Simulation summary

According to HSE06, NbAu (space group P4/mmm) has a mean density of states in a window of roughly ±0.2 eV centred on E_F of 0.585 states/eV per atom, an average Fermi velocity of 6.924 10⁵ m/s, a G_VRH of 79.57 GPa, a Young's modulus (Voigt–Reuss–Hill average) of 210.2 GPa, a single-crystal elastic constant C11 of 290.2 GPa and a single-crystal elastic constant C12 of 130.6 GPa.